Computed values

formula & symmetry & method & result \\
\hline
SrSc(PO$_{4}$)$_{2}$ & C2/m & DFT-r2SCAN & electron effective mass along a direction 2° from [101] 0.65 mₑ; electron effective mass along [010] 6.5 mₑ; electron effective mass along a direction 14° from [10−1] 8.1 mₑ \\
K₂NaSbCl₆ & #14 & r2SCAN+rVV10 & electron effective mass along [010] 0.77 mₑ; electron effective mass in a direction tilted 3 degrees from the c axis 1.4 mₑ; effective electron mass at 3° to the a* axis 2.1 mₑ \\
LiPN$_{2}$ & P4$_{3}$2$_{1}$2 & DFT-r2SCAN & effective mass of electrons in the (001) plane 0.66 mₑ; electron mass parallel to the c-axis 0.68 mₑ \\
C$_{6}$HOF$_{5}$ & P2$_{1}$/c & r2SCAN+rVV10 & electron effective mass along a direction 4° from [101] 0.58 mₑ; electron effective mass along [010] 0.65 mₑ; electron effective mass along a direction 17° from [10−1] 0.71 mₑ \\
Ag$_{2}$SnTeS$_{2}$ & Imm2 & r2SCAN+rVV10 & effective mass of electrons along the crystallographic a axis 0.077 mₑ; electron mass parallel to the c-axis 0.11 mₑ; electron effective mass along [010] 0.16 mₑ \\
NaSrYH$_{6}$ & P3 & DFT-r2SCAN & effective mass of electrons in the (001) plane 1.3 mₑ; electron mass parallel to the c-axis 0.60 mₑ \\
Sr2CaBN3 & P4/mmm & DFT-r2SCAN & effective mass of electrons in the (001) plane 0.48 mₑ; electron mass parallel to the c-axis 0.22 mₑ \\
C$_{20}$H$_{19}$NO$_{4}$S & P1 & r2SCAN+rVV10 & effective mass of electrons along the crystallographic a axis 1.7 mₑ \\
CsRbReO$_{4}$ & I-4 & r2SCAN+rVV10 & effective mass of electrons in the (001) plane 7.7 mₑ; electron mass parallel to the c-axis 4.3 mₑ \\
C$_{11}$H$_{10}$BF$_{2}$IN$_{2}$ & P-1 & r2SCAN+rVV10 & effective electron mass at 17° to the a direction 6.8 mₑ; conduction-band effective mass 13° off the ac-plane normal 16 mₑ; electron mass 18° off the ab-plane normal 23 mₑ \\
CsK2CrO4 & I-42m & r2SCAN+U & effective mass of electrons in the (001) plane 2.4 mₑ; electron mass parallel to the c-axis 4.2 mₑ \\
RbNpV$_{2}$O$_{8}$ & C2/m & DFT-r2SCAN & effective mass of electrons along the crystallographic a axis 1.2 mₑ; electron effective mass along [010] 1.3 mₑ \\
Ba2NbF8 & Cm & DFT-r2SCAN & electron mass parallel to the c-axis 9.1 mₑ \\
RbAg2CeCl8 & P-1 & r2SCAN+rVV10 & effective electron mass at 12° to the a direction 1.1 mₑ; electron effective mass along a direction 8° from [111] 13 mₑ \\
K2SeCl2F4 & I4/mmm & DFT-r2SCAN & effective mass of electrons in the (001) plane 11 mₑ; electron mass parallel to the c-axis 0.35 mₑ \\
Tl$_{3}$Dy$_{2}$AcTe$_{6}$ & C2/m & r2SCAN+rVV10 & effective electron mass at 4° to the a direction 0.35 mₑ; electron effective mass along [010] 0.68 mₑ; electron mass 4° off the ab-plane normal 1.9 mₑ \\
Sr$_{2}$MnGaS$_{5}$ & P1 & DFT-r2SCAN & electron effective mass at 5° from the b axis 0.97 mₑ; electron effective mass in a direction tilted 9 degrees from the c axis 6.3 mₑ \\
K2Ag2PuS4 & C2/m & DFT-r2SCAN & electron effective mass along [010] 2.9 mₑ; effective mass of electrons along the crystallographic a axis 14 mₑ \\
CsLaMgTe3 & Cmcm & r2SCAN+rVV10 & effective mass of electrons along the crystallographic a axis 0.37 mₑ; electron effective mass along [010] 1.1 mₑ; electron mass parallel to the c-axis 1.2 mₑ \\
2H-WTe2 & P63/mmc & r2SCAN+rVV10 & effective mass of electrons in the (001) plane 0.45 mₑ; electron mass parallel to the c-axis 0.49 mₑ \\
Rb$_{3}$CeSb$_{2}$Te$_{6}$ & C2/m & r2SCAN+rVV10 & electron effective mass along [010] 2.9 mₑ; effective mass of electrons along the crystallographic a axis 3.0 mₑ \\
Ca$_{11}$(CN$_{2}$)$_{2}$N$_{6}$ & P4$_{2}$/mnm & DFT-r2SCAN & effective mass of electrons in the (001) plane 0.56 mₑ; electron mass parallel to the c-axis 0.64 mₑ \\
TlBaClF4 & C2/m & DFT-r2SCAN & electron effective mass along a direction 12° from [101] 0.87 mₑ; electron effective mass along [010] 1.2 mₑ; electron effective mass along a direction 11° from [10−1] 1.2 mₑ \\
C$_{14}$H$_{10}$O$_{6}$S & P2$_{1}$/m & r2SCAN+rVV10 & electron effective mass along [010] 0.52 mₑ; effective electron mass at 6° to the a direction 2.7 mₑ; electron mass 6° off the ab-plane normal 7.3 mₑ \\
NpBr4 & C2/m & r2SCAN+rVV10 & effective electron mass at 11° to the a direction 3.5 mₑ; electron effective mass along [010] 4.5 mₑ; electron mass 11° off the ab-plane normal 23 mₑ \\
Sc$_{2}$Se$_{5}$O$_{13}$ & P-1 & r2SCAN+rVV10 & electron effective mass along a direction 16° from [111] 3.5 mₑ; electron effective mass along a direction 15° from [01−1] 4.7 mₑ; electron effective mass along a direction 14° from [1−10] 6.5 mₑ \\
CsTlCrCl$_{6}$ & P312 & r2SCAN+U+rVV10 & effective mass of electrons in the (001) plane 2.8 mₑ; electron mass parallel to the c-axis 3.6 mₑ \\
NaRhP$_{2}$O$_{7}$ & P2$_{1}$ & DFT-r2SCAN & electron effective mass along a direction 5° from [10−1] 0.92 mₑ; electron effective mass along [010] 1.1 mₑ; effective electron mass at 23° to the a* axis 3.2 mₑ \\
NaNbO$_{3}$ & Pna2$_{1}$ & DFT-r2SCAN & effective mass of electrons along the crystallographic a axis 0.43 mₑ; electron effective mass along [010] 0.55 mₑ; electron mass parallel to the c-axis 21 mₑ \\
C$_{17}$H$_{10}$Br$_{2}$O$_{4}$S & P-1 & r2SCAN+rVV10 & electron effective mass along a direction 7° from [10−1] 4.0 mₑ; electron effective mass along a direction 21° from [1−11] 8.1 mₑ; electron effective mass along a direction 24° from [111] 21 mₑ \\
VPS$_{4}$ & C2/m & r2SCAN+rVV10 & electron effective mass along [010] 0.16 mₑ; electron effective mass along a direction 29° from [101] 0.82 mₑ; electron effective mass along a direction 14° from [10−1] 16 mₑ \\
AlAsO$_{3}$ & R-3 & r2SCAN+rVV10 & effective mass of electrons in the (001) plane 1.2 mₑ; electron mass parallel to the c-axis 2.8 mₑ \\